First-principles data

Q: What does PBEsol+DMFT give for Fe substituting for Pt (site 2 of 4) in PtSeTe (P3m1) (6.25% Fe)?
A: The maximum dynamically screened moment of a d shell in the paramagnetic state is 0.804 Bohr magnetons and the largest equal-time local magnetic moment of any d shell is 1.779 Bohr magnetons.

Task: estimate the GGA-PBEsol result for SnAu₂Sb (R3m, no. 160).
Answer: average volume per atom 23.1 A^3/atom

Task: estimate the HSE result for Ti on the Sc site (site 1 of 3) in Cu₄Sc₃Y (P4/mmm, no. 123) (1 in 12).
Answer: average DOS within approximately ±0.4 eV of the Fermi level 0.580 states/eV per atom

Task: estimate the LDA result for a neutral Pt vacancy defect (site 2 of 3) in Al₃GaPt₄Sr₂ (P4̄m2, no. 115) (30-atom cell).
Answer: average DOS within approximately ±0.4 eV of the Fermi level 0.473 states/eV per atom

Q: What does r²SCAN give for Ge on the Ga site (site 1 of 2) in AlGaB₂N₄ (P3m1, no. 156) (25% Ge)?
A: The computed widest gap in the density of states around EF is 0.579 eV and the computed energy separation between the highest filled and lowest empty states is 0.227 eV.

Q: What does r²SCAN give for a neutral Au antisite on the Pd site in AuPd₂Cr (P4/mmm, no. 123) (32-atom cell, from the pure elements)?
A: The E_form is 0.05 eV.

Q: What does HSE06+D3(BJ) give for neutral interstitial Pt in Pt₂Ta₂HfS₁₀ (P1̄, no. 2) (30-atom cell)?
A: The average DOS within approximately ±0.4 eV of the Fermi level is 0.239 states/eV per atom.

Q: What does rVV10 give for GeAs2Te4 (R-3m)?
A: The computed widest gap in the density of states around EF is 0.204 eV and the computed energy separation between the highest filled and lowest empty states is 0.204 eV.

Q: What does DD-PBE0 give for a neutral Hg antisite on the Cd site in Zn₂HgCdS₄ (I4̄, no. 82) (32-atom cell)?
A: The computed widest gap in the density of states around EF is 1.800 eV and the computed energy separation between the highest filled and lowest empty states is 1.800 eV.

Q: What does GGA-PBEsol give for Ti₁₂CO₃N₂ (Cmm2, no. 35) (remark: doubtful: the cell and its end members may not have kept one structure)?
A: The E_mix (ref. Ti₆C₂N and Ti₆O₂N, both P42/mnm) is -13.06 meV/atom.

Q: What does r²SCAN give for a neutral Sn antisite on the Au site (next to 3 Bi, 2 Cu and 3 Sn) in BiSn₃Cu₂Au₂ (P3m1, no. 156) (32-atom cell, from the pure elements)?
A: The E_form is 0.96 eV.

Task: estimate the HSE result for P substituting for Se in Sc2SeS (P63/mmc) (1 in 8).
Answer: average DOS within approximately ±0.4 eV of the Fermi level 0.279 states/eV per atom

Q: What does HISS give for the (100) surface plane of Pt₃Ti (I4/mmm, no. 139) (3.9 Å film)?
A: The computed band-gap energy is 0.00 eV.

Task: estimate the MS1 result for the (010) surface plane of GaMnMg₂N₄ (Pmn2₁, no. 31) (11.4 Å film).
Answer: largest local magnetic moment (spin contribution) 1.705 Bohr magnetons

Q: What does HSE give for the (101̄0) surface plane of PdCa₃Ba (P6₃/mmc, no. 194) (7.0 Å film) (remark: doubtful)?
A: The average DOS within approximately ±0.2 eV of the Fermi level is 0.586 states/eV per atom.

Q: What does LDA give for BiIn₂LiSeS (Imm2, no. 44) (remark: doubtful: it includes the strain energy of another functional's geometry)?
A: The E_mix (ref. LiIn₂BiSe₂ and LiIn₂BiS₂, both I4̄m2) is 1.805 meV/atom.

Task: estimate the PBE0 result for Mn on the Au site in BiAuRb₂ (Cmcm, no. 63) (1 in 8).
Answer: computed energy separation between the highest filled and lowest empty states 0.907 eV, net spin magnetic moment per cell 4 Bohr magnetons and largest local magnetic moment (spin contribution) 4.506 Bohr magnetons

Q: What does GGA-PBEsol give for the (100) surface plane of TaHfVO₆ (P4₂nm, no. 102) (9.5 Å film)?
A: The E_surf is 1.20 J/m².

Task: estimate the GGA-PBEsol result for the (100) surface plane of BiIn₅Mg₂ (Pbam, no. 55) (16.9 Å film).
Answer: average DOS within approximately ±0.2 eV of the Fermi level 0.426 states/eV per atom

Q: What does HSE give for the (001) surface plane of AgCsCl₂ (Cmcm, no. 63) (8.3 Å film)?
A: The computed band-gap energy is 4.14 eV.
Measurements on AgCsCl2 (Cmcm) find an optical gap of 4.38 eV (powder, indirect, microcrystals grown with NaCl additive (Na/Ag = 0.5), Tauc plot).

Q: What does r²SCAN give for a neutral H interstitial in La2HfO5 (Cmcm) (48-atom cell, from the pure elements)?
A: The E_form is 1.56 eV.

Task: estimate the vdW-DF3-opt1 result for a (110) film of MgInSnBi (about 7 Å thick (on the ordered crystal's own axes)).
Answer: E_vac − EF 4.21 eV

Q: What does WC give for a neutral B vacancy defect (site 1 of 3) in MoNbTa₂B₄ (Amm2, no. 38) (24-atom cell)?
A: The average DOS within approximately ±0.4 eV of the Fermi level is 0.282 states/eV per atom.

Q: What does TASK give for a (001) surface slab of ScSe₂ (about 10 Å thick, with Te for the outermost Se)?
A: The ionization energy is 4.36 eV.